Simulation summary

HSE06 gives the (001) Co2Ge surface (space group P4/nmm) (17.5 Å film) a magnetization M of 1.18 μB/atom.